Al1 Au4 (space group Cmmm) | HSE06 hybrid DFT | theoretical band gap 0.00 eV [experiment: Al1 Au4 (P213): band gap 0 eV (a metal, no gap)]
(11-20)-oriented La1 O6 Sb1 Sn1 surface (space group P312), t_film = 8.0 Å | DFT (PBEsol) | theoretical smallest direct gap 2.243 eV
Cd1 In4 S1 Sb4 (space group Cm), point defect Ge_Sb (site 4 of 4), 1 out of 12 | r2SCAN meta-GGA (remark: doubtful) | lattice constant c 18.70 Å
davemaoite (calcium metasilicate) (space group Pm-3m), point defect Pd_Ca, dopant: Pd, 12.5% | DFT-LDA | net spin moment of the cell 1.997 μB | largest spin moment on one atom 1.225 μB
(010)-oriented Ge1 Rh1 Ta1 surface (space group Pnma), t_film = 7.7 Å | r2SCAN meta-GGA | density of states within about 0.2 eV of the Fermi level 0.721 states/eV per atom
(100)-oriented Cd2 S2 Te1 Zn1 surface (space group Imm2), t_film = 6.2 Å | sX-LDA (remark: doubtful: the cells may differ in a second way, such as a distortion that only some of them made, so their differences needn't come from the stated change) | ionization potential 6.00 eV
ordered W0.5Mo2.5Al (space group P-4m2), point defect V_W×, relative to the pure elements, supercell of 32 atoms | MS0 (remark: doubtful: it includes the strain energy of another functional's geometry) | defect formation energy 3.52 eV
Si7 Ti10 (space group P-31m), point defect Al_Si (12-fold site), 1 out of 14 | r2SCAN meta-GGA | density of states within about 0.4 eV of the Fermi level 0.712 states/eV per atom
Ca1 F12 Sb2, two-dimensional crystal | DFT-LDA | electron affinity 6.05 eV
(11-20)-oriented Au1 Ca1 P1 surface (space group P63/mmc), t_film = 4.2 Å | AM05 (remark: doubtful: it includes the strain energy of another functional's geometry) | surface energy 1.09 J/m²
Pt1 Te1 (space group R-3m), point defect Be_Pt, 1 out of 14 | r2SCAN meta-GGA | density of states within about 0.4 eV of the Fermi level 0.442 states/eV per atom
Ag2 Ba1 Ge1 S4 (space group I222), point defect V_S×, relative to the pure elements, supercell of 32 atoms | DFT (PBEsol) | defect formation energy 1.66 eV
Ti3Cu2Ga (space group P4/mmm) | optB86b-vdW | theoretical band gap 0.00 eV
S8 Ta1 Zr3 (space group R-3m) | r²SCAN+D3(BJ) | lattice constant a 7.180 Å | lattice constant c 17.83 Å
ordered BaMg2In0.5Ga1.5 (space group P-4m2), point defect Zn_In, 1 out of 4 | HISS | density of states within about 0.4 eV of the Fermi level 0.517 states/eV per atom
Cr2 Ga1 N1 (space group R3m) | PBEsol+DMFT | largest lasting moment of a d shell in the paramagnet 0.968 μB | largest instantaneous moment of a d shell 2.200 μB | mass enhancement of the quasiparticles 2.029